First-principles data

formula	symmetry	case	method	theoretical band gap [eV]
LiCd2AlO4	I-42m	on the lattice of LiZn2AlO4	PBEsol	1.4